DFT results

crystal  space group  functional  result
C<sub>20</sub>H<sub>18</sub>S<sub>2</sub>  Cmc2<sub>1</sub>  r²SCAN+rVV10  hole mass (along c) 3.1 m_e; hole mass (along a) 30 m_e; hole mass (along b) 30 m_e
PdSO<sub>4</sub>  C2/c  GW (G0W0@r²SCAN)  calculated least direct gap 3.41 eV; quasiparticle weight at valence top 0.71; quasiparticle weight at conduction bottom 0.72; calculated band gap with spin-orbit coupling 3.39 eV; calculated least direct gap with spin-orbit coupling 3.39 eV